Calculations on SiAsS [P-1] with r2SCAN+rVV10 yield a field gradient Vzz (S) of -13.0 ×10²¹ V/m², a field gradient's asymmetry (S) of 0.53, a quadrupole coupling size (S) of 21.8 MHz and a highest NQR line (S) of 11.4 MHz.
Calculations on triclinic C12H8F3N3O [P-1] with r2SCAN+rVV10 yield a field gradient Vzz (O) of -15.7 ×10²¹ V/m², a field gradient's asymmetry (O) of 0.12, a quadrupole coupling size (O) of 9.72 MHz and a highest NQR line (O) of 2.91 MHz.
Calculations on cubic cesium potassium gadolinium bromide Cs2KGdBr6 [Fm-3m] with r2SCAN+rVV10 yield a field gradient Vzz (Cs) of 0.00 ×10²¹ V/m², a field gradient Vzz (K) of 0.00 ×10²¹ V/m², a field gradient Vzz (Gd) of 0.00 ×10²¹ V/m², a field gradient Vzz (Br) of 4.66 ×10²¹ V/m², a field gradient's asymmetry (Br) of 0.00 and a quadrupole coupling size (Br) of 34.8 MHz.
Calculations on orthorhombic strontium lanthanum vanadium oxide Sr3LaV2O8 [Amm2] with r2SCAN+U yield a field gradient Vzz (La) of -14.0 ×10²¹ V/m², a field gradient's asymmetry (La) of 0.04, a quadrupole coupling size (La) of 69.7 MHz and a highest NQR line (La) of 14.9 MHz.